{"formula": "Cd₄Se₂STe", "sg": "P1, no. 1", "case": "P1 order with 60% unlike pairs", "xc": "PBEsol", "remark": "doubtful: it relaxed to a cell whose proportions differ from the given one's by over 8%", "computed energy gap [eV]": 0.42}
{"formula": "Zn₃HgSe₄", "sg": "Pmm2, no. 25", "case": "Pm order", "xc": "PBEsol", "computed energy gap [eV]": 0.45}
{"formula": "rock-salt InAs", "sg": "Fm-3m", "case": "on the lattice of InP", "xc": "r2SCAN", "computed energy gap [eV]": 0.00, "observed": "unstrained InAs (phase not stated): band gap = 0.36 eV (direct, approximate value)"}
{"formula": "PtAg₆", "sg": "I4/mmm, no. 139", "xc": "HSE06", "computed energy gap [eV]": 0.00}
{"formula": "SrRhO₆Br", "sg": "P312, no. 149", "xc": "CAM-B3LYP", "computed energy gap [eV]": 5.76}
{"formula": "H₂GaCl₅", "sg": "P1, no. 1", "xc": "RS-DDH", "computed energy gap [eV]": 7.99}
{"formula": "Ba₂TiSnS₆", "sg": "P4mm, no. 99", "case": "-2.4% biaxial strain in the (001) plane", "xc": "LDA+SOC", "computed energy gap [eV]": 0.00}
{"formula": "Mg₈SeTe₇", "sg": "Pmm2, no. 25", "case": "+1.5% uniaxial strain along [010]", "xc": "SCAN", "computed energy gap [eV]": 2.73}
{"formula": "LiVPtCd", "sg": "F4̄3m, no. 216", "xc": "HSE12+SOC", "computed energy gap [eV]": 0.71}
{"formula": "MgNa₂SiSe₄", "sg": "I4̄2m, no. 121", "xc": "CAM-B3LYP", "computed energy gap [eV]": 5.18}
{"formula": "LaNiGaSi", "sg": "Cmcm, no. 63", "xc": "HSE06", "computed energy gap [eV]": 0.00}
{"formula": "MnSTe", "sg": "P-6m2", "xc": "HSE06", "remark": "not the ground state", "computed energy gap [eV]": 0.00}
{"formula": "SnCdSeTe", "sg": "R3m, no. 160", "xc": "HSE06", "computed energy gap [eV]": 0.00}
{"formula": "Na2SeO4", "sg": "Cmcm", "case": "+1.5% uniaxial strain along [010], other dimensions held", "xc": "HSE06@PBE", "computed energy gap [eV]": 5.45}
{"formula": "Cd₂SeTe", "sg": "P3m1, no. 156", "xc": "PBEsol", "computed energy gap [eV]": 0.16}
{"formula": "Rb₂AgP", "sg": "Cmcm, no. 63", "xc": "revPBE0", "computed energy gap [eV]": 2.49}
{"formula": "RbK2P", "sg": "Pm-3m", "xc": "HSE12s", "computed energy gap [eV]": 0.00}
{"formula": "Sr4Bi2O", "sg": "I4mm", "xc": "PBEsol+D3", "computed energy gap [eV]": 0.97}
{"formula": "Zr₄TiMg₅", "sg": "P4/mmm, no. 123", "xc": "HSE06", "computed energy gap [eV]": 0.00}
{"formula": "CoIrNi₄Zn₂C₂", "sg": "I4/mmm, no. 139", "xc": "WC", "computed energy gap [eV]": 0.00}
{"formula": "Ru₃GaGe₂", "sg": "P6/mmm, no. 191", "xc": "HSE03", "computed energy gap [eV]": 0.00}
{"formula": "aluminum sulfide", "sg": "I4₁md, no. 109", "xc": "evGW0@r²SCAN", "computed energy gap [eV]": 5.20, "observed": "Al2S3 (P61): band gap = 4.1 eV"}
{"formula": "Ge2H12Ga2N2", "sg": "P21/c", "xc": "HSE06", "computed energy gap [eV]": 4.65}
{"formula": "Ru₄Si₃Ge", "sg": "R3, no. 146", "xc": "TASK", "computed energy gap [eV]": 0.24}
{"formula": "NaCd₂InS₄", "sg": "Pmm2, no. 25", "xc": "B1WC", "computed energy gap [eV]": 1.64}
{"formula": "CaTiPb₂O₆", "sg": "P4mm, no. 99", "xc": "GW (G0W0 from PBE)", "computed energy gap [eV]": 1.41}
{"formula": "NaLiZnO₂", "sg": "P3m1, no. 156", "xc": "vdW-DF", "computed energy gap [eV]": 1.69}
{"formula": "MgLa₂GeO₆", "sg": "R3̄, no. 148", "case": "-1% biaxial strain in the (0001) plane", "xc": "HSE06", "computed energy gap [eV]": 6.08}
{"formula": "Sn₆Ge₅Si₅", "sg": "P3m1, no. 156", "xc": "TPSS", "computed energy gap [eV]": 0.00}
{"formula": "C₃H₂₀N₄Se₁₀", "sg": "Fmm2, no. 42", "case": "on the lattice of C3H20N4S10", "xc": "HSE06+D3", "computed energy gap [eV]": 1.90}
{"formula": "CuAl8", "sg": "I4/mmm", "case": "-1% biaxial strain in the (001) plane", "xc": "HSE06", "computed energy gap [eV]": 0.00}
{"formula": "WNiAl", "sg": "Cmmm", "xc": "PBEsol", "computed energy gap [eV]": 0.00}